Computed values

SiO2 on (110) silicon, Si atom (bonded to 3 Si at 2.36 to 2.49 Å; 2.1 Å from the defect's centre; 7.0 Å into the Si from the interface) at a Si vacancy (charge 0; 6.7 Å into the Si from the interface) in a stack; r2SCAN ΔSCF on HSE06 geometries (remark: atoms' shifts narrowly missed their lab check; one small model of the interface; the frozen core made Si's shifts 12% too large in test molecules); Si 2p core-level shift relative to the same atom in the defect-free structure: 0.00 eV
diamond cubic Si, S_Si-Sb_Si associate, charge +1, atom: Si with 1 S at 2.29 Å and 3 Si at 2.34 to 2.37 Å, 2.3 Å from the defect; HSE06 ΔSCF on r2SCAN geometries (remark: such values missed their lab check; one k-point can split like atoms by about 0.3 eV; the frozen core may make Si's shifts 10 to 20% too large); Si 2p binding energy shift with respect to the pristine bulk: 1.21 eV